r²SCAN with HSE06 band edges predicts that a F-on-O substitution in BaSn₂O₃ (space group C2/c) (site 4e at 0 0.63 0.25) has a zero-phonon line for hole capture in charge state -1 of 1.01 eV and a Franck–Condon relaxation energy on hole trapping by the -1 charge state of 0.76 eV.
r²SCAN+rVV10 gives the PbSnTe₂ (10-11) surface (space group R-3m) (top layer a half-occupied layer of Sn, then Te) a surface energy γ of 0.40 J m-2.
HSE06 gives an oxygen–beryllium divacancy (v_O–v_Be) in wurtzite beryllia a pairing energy for (v_Be–v_O)⁺² formed from v_Be⁰ + v_O⁺² (> 0 is attractive) of 1.61 eV, a pairing energy for (v_Be–v_O)⁺¹ formed from v_Be⁻¹ + v_O⁺² (> 0 is attractive) of 2.69 eV, a pairing energy for (v_Be–v_O)⁰ formed from v_Be⁻² + v_O⁺² (> 0 is attractive) of 3.75 eV, a pairing energy for (v_Be–v_O)⁻¹ formed from v_Be⁻² + v_O⁺¹ (> 0 is attractive) of 2.25 eV and a pairing energy for (v_Be–v_O)⁻² formed from v_Be⁻² + v_O⁰ (> 0 is attractive) of 0.46 eV.
HSE06 gives V on Al's site in θ-Al2O3 (space group C2/m) (site 4i at 0.34 0 0.18) a charge-state transition level (+2/+1) referenced to the VBM of 0.32 eV, a charge-state transition level (+2/+1) under the CBM of 6.26 eV, a charge-state transition level (+1/0) referenced to the VBM of 2.04 eV, a charge-state transition level (+1/0) under the CBM of 4.54 eV, a charge-state transition level (0/-1) referenced to the VBM of 4.64 eV and a charge-state transition level (0/-1) under the CBM of 1.94 eV.
r²SCAN+rVV10 gives the AgMg₂AlSe₄ (101) surface (space group I-42m) (top layer a half-occupied layer of Ag, then Se, from the bulk band edges) an ionization potential of 6.07 eV.
r2SCAN predicts that the Y₃Mg₂Ir₂PtZn (010) surface (space group Amm2) (top layer Y, then Ir) has an outward displacement of the outermost Y atoms relative to the slab centre of -0.11 angstrom.
r2SCAN predicts that the double perovskite Ba₂MgUO₆ (100) surface (top layer MgUO₄, then Ba₂O₂, from the bulk band edges) has an ionization potential of 4.83 eV.
r²SCAN with HSE06 band edges gives a missing N atom in orthorhombic magnesium silicon nitride (space group Pna2₁) (site 4a at 0.11 0.16 0.42) a charge-state transition level (0/-1) referenced to the VBM of 4.34 eV, a charge-state transition level (0/-1) under the CBM of 1.19 eV, a charge-state transition level (-1/-2) referenced to the VBM of 5.52 eV and a charge-state transition level (-1/-2) under the CBM of 0.01 eV.